Simulation summary

We ran LAK on r2SCAN geometries on an O atom (bonded to 1 In, 1 Ga and 2 Zn; 3.70 Å from the defect) at an O vacancy holding one H (charge -1; as H on metal; the missing O was bonded to 1 In, 1 Ga and 1 Zn; nearest metals Ga at 1.4 Å, In at 1.7 Å, Zn at 2.2 Å, Zn at 3.3 Å and In at 3.5 Å) in amorphous InGaZnO₄ (a-InGaZnO₄) (remark: such values missed their lab check; a learned potential made the glass; metals trap two of the electrons, and in HSE06 such forms are almost never as stable as charge +1) and found that its oxygen-17 quadrupolar coupling C_Q is -2.19 MHz.